When monoclinic LuHfF7 (lutetium hafnium fluoride) (P21/c) is calculated with r2SCAN meta-GGA, the V/N is 15 Å3/atom.